Simulation summary

## Na4MnTe2Cl2 (I4/mmm, #139)
PBE results
remark: not the ground state
largest spin moment on one atom: 4.410 μB

## LuScO2Br2 (P4mm, #99)
revPBE results
mean electron mass: 2.17 electron masses

## NaSbBr4, two-dimensional (2D) nanosheet
PBEsol results
mean in-plane Young's modulus of the sheet: 14.38 N/m

## LiFeS2 (P-3m1, #164)
LDA results
density of states within about 0.2 eV of the Fermi level: 0.888 states/eV per atom
mean Fermi velocity: 1.419 10⁵ m/s
spin polarisation near the Fermi level: -78.00 %
largest spin moment on one atom: 0.853 μB

## Na5Mn6O12 (P1, #1)
PBE+U results
lattice constant a: 6.294 Å
lattice constant b: 7.019 Å
lattice constant c: 7.070 Å

## GeSi5N8 (Pm), -1.5% biaxial strain in the (001) plane
GFN1-xTB (tight binding) results
volume: 11.4 Å³ per atom

## ScInN2 (C2/m, #12)
PBE results
volume: 12.3 Å³ per atom

## HfNiSi2 (P4/mmm, #123)
PBE results
density of states within about 0.2 eV of the Fermi level: 0.464 states/eV per atom